r²SCAN+rVV10 run on tetragonal Ac₆AgS₅ in #123 finished: formation energy from the elements = -1.9 eV/atom